First-principles data

r²SCAN gives KBaPrWO₆ (F4̄3m) (remark: 4f moments left out) a net magnetization of 0.0 μB/atom.

RPBE gives the (0001) surface of Ru4Rh3 (P-3m1) (slab: large) a RPBE-calculated hydrogen adsorption energy ΔE_H* of -0.408 eV.

r²SCAN predicts that the (001) surface of Ba₂W₂N₅ (C2/m) has a surface energy of 0.6 J/m².

r²SCAN predicts that Li₄MnNb₂WO₁₂ (P1) has a modulus of rigidity (G) of 90 GPa and a Young modulus of 222 GPa.